Calculated properties

gas-phase reaction CH3C(O)CHCCH2 → CH3CO + CH2CCH by RPBE//PBE0-D3(BJ) (remark: not checked against measurements) → heat of reaction, ΔH, at 298 K 281.0 kJ/mol